First-principles data

1. an O vacancy with added N near the interface of SiO2 on the polar faces of 4H-SiC, 0.9 Å into the amorphous SiO2 from interface 1, the Si face, (0001), of 4H-SiC against SiO2: hybrid DFT (HSE06) (remark: one site in one model) net spin moment, q = -1 0.00 Bohr magnetons, closest-neighbor bond length of the N atom, to Si, charge state -1 1.599 Å, net atomic charge on the N atom from IAO population analysis, charge state -1 -1.21 e
2. interstitial H near SiO2 on polar Al0.25Ga0.75N faces, d = 1.0 Å into a-SiO2 from the metal-polar (0001) Al0.25Ga0.75N interface (#1), bound to 1 O (q = +1) and to 1 Ga (q = -1): hybrid DFT (HSE06) (remark: one site in one model) net spin moment, q = +1 0.00 Bohr magnetons, closest-neighbor bond length of the H atom, to O, charge state +1 0.978 Å, net atomic charge on the H atom from IAO population analysis, charge state +1 0.41 e
3. complex of one oxygen vacancy and 2 hydrogen atoms near the interface of orthorhombic-phase Hf0.5Zr0.5O2(100) on amorphous SiO2, 1.8 Å from interface 1, on the orthorhombic Hf0.5Zr0.5O2 side: hybrid DFT (HSE06) (remark: one site in one model) net spin moment, q = +1 1 Bohr magnetons, max. Hirshfeld spin per atom (H, q = +1) 0.25 Bohr magnetons
4. C on O's site with added H near the interface of amorphous SiO2 on amorphous InGaZnO4 (model 2), 3.4 Å into the amorphous InGaZnO4 from interface 2: hybrid DFT (HSE06) (remark: one site in one model) net spin moment, q = +1 0.00 Bohr magnetons
5. one Se atom on free-standing graphene with a divacancy, at the transition state for passing through: r2SCAN+rVV10 (remark: bonds of the sheet break open) M_tot (spin) 0.00 Bohr magnetons
6. B interstitial near the SiO2/Si(001) interface (model 2), 0.6 Å into the Si from interface 1, bonded to 2 O + 1 Si at charge +1, bonded to 2 O + 1 Si at charge -1: hybrid DFT (HSE06) (remark: one site in one model) net spin moment, q = 0 1 Bohr magnetons, closest-neighbor bond length of the B atom, to O, charge state 0 1.346 Å, net atomic charge on the B atom from IAO population analysis, charge state 0 0.37 e, max. Hirshfeld spin per atom (Si, q = 0) 0.52 Bohr magnetons
7. interface-adjacent O vacancy for o-HfO2(100) on a-SiO2, 0.4 Å into orthorhombic HfO2 from interface 2, site bonded to 2 Hf: hybrid DFT (HSE06) (remark: one site in one model) net spin moment, q = -1 1 Bohr magnetons, d_min(Hf–Hf) across the vacancy, q = -1 3.01 Å, max. Hirshfeld spin per atom (Hf, q = -1) 0.35 Bohr magnetons
8. Si4O5N2 on (001)-oriented Si, Si dangling bond (backed by three Si, a centre of the Pb family) with added SH near the interface, 0.9 Å on the silicon side of interface no. 1: hybrid DFT (HSE06) (remark: one site in one model) net spin moment, q = 0 0.00 Bohr magnetons
9. an N dangling bond (backed by three Ga) near the interface of Si3N4 on GaN(1-100), 0.8 Å into the GaN from interface 1: hybrid DFT (HSE06) (remark: one site in one model; the carrier is trapped on other atoms nearby) net spin moment, q = 0 1 Bohr magnetons, closest-neighbor bond length of the N atom, to Ga, charge state 0 1.832 Å, net atomic charge on the N atom from IAO population analysis, charge state 0 -0.92 e, max. Hirshfeld spin per atom (N, q = 0) 0.46 Bohr magnetons
10. interstitial H near the Ge(110)/GeO2 interface, d = 5.6 Å from interface 2 into a-GeO2, bonding: 1 O (q = +1), 1 O (q = -1): hybrid DFT (HSE06) (remark: one site in one model) net spin moment, q = +1 0.00 Bohr magnetons, closest-neighbor bond length of the H atom, to O, charge state +1 0.999 Å, net atomic charge on the H atom from IAO population analysis, charge state +1 0.41 e
11. regular Si-Si bond with added 2 F near the interface of SiO2 on Si0.75Ge0.25(001) strained to Si, depth in Si0.75Ge0.25 = 1.5 Å, relative to interface 1: hybrid DFT (HSE06) (remark: one site in one model) net spin moment, q = +1 1 Bohr magnetons, max. Hirshfeld spin per atom (Ge, q = +1) 0.50 Bohr magnetons
12. O monovacancy near the interface of ZnO(11-20) capped with amorphous Al2O3, distance to interface 1 = 0.5 Å, in a-Al2O3, nearest neighbors 2 × Al, 1 × Zn: hybrid DFT (HSE06) (remark: one site in one model) net spin moment, q = +2 0.00 Bohr magnetons, shortest interatomic distance across the vacant site, Al-Zn, for charge state q = +2 3.23 Å